Calculated properties

Calculations on an Ag adatom on Ru(10-10) with PBEsol yield a minimum adatom–Ru distance at the TS of the lowest-barrier hop of 2.52 Å, an adatom height at the transition state of the easiest hop, relative to the clean surface's outermost atom of 1.77 Å, an atoms-in-molecules (AIM) charge at the saddle point of the minimum-barrier hop of 0.00 e and an absolute value of the Hirshfeld-projected spin moment on the adatom, easiest-hop TS of 0.00 μB.